Simulation summary

When a (001) film of RbNaCdO2 (about 7 Å thick (on the ordered crystal's own axes), with K for the outermost Rb) is calculated with HISS, the theoretical energy band gap is 3.3 eV. When the (100) facet of K2MgGeS4 (No. 121) (t_film = 7.6 Å) is calculated with PBEsol, the theoretical energy band gap is 3.0 eV.